formula, space group, theory, result
Ti2CN, I41/amd, r²SCAN, formation energy -1.51 eV per atom
TcF7, Aea2, HSE06, computed least direct gap 3.32 eV
LaGaN2, I-42d, HSE06, magnetic moment 0.00 μB per atom
Ba2NiRhN2, Pmmm, r²SCAN, density 6.58 g/cm³; energy above competing phases 32 meV/atom; cohesive energy 4.51 eV/atom; states at Fermi level 0.44 per eV per atom